DFT results

| compound | symmetry | theory | linear dichroism of the F K edge [Mb] | depth of the F K edge's first peak under the conduction band by the Bethe-Salpeter equation [eV] |
|---|---|---|---|---|
| rutile MgF2 | P42/mnm | BSE on r2SCAN | 0.62 | 0.6 |
| orthorhombic OF2 | Aea2 | BSE on r2SCAN | 4.72 | 8.7 |
| cubic NF3 | F23 | BSE on r2SCAN | 0.00 | 9.4 |
| orthorhombic NO2F | Aea2 | BSE on r2SCAN | 12.48 | 6.6 |